* Si in place of Al paired with C in place of N at the 180° domain wall on (10-10) in wurtzite AlN, the zigzag inversion boundary IDB*, charge 0, defect at (0.333, 0.667, 0) and (0.333, 0.667, -0.5) of the non-polar parent's cell, one defect per 93 Å² of wall: r2SCAN+rVV10 d$_{min}$(C) in the preferred domain 1.79 Å, Q$_{B}$(C), lower-energy domain -3.05 e